(100) Ti2PtSi2 surface in P4/mbm, #127, 12.4 Å thick film
functional: r2SCAN+SOC
work function: 3.94 eV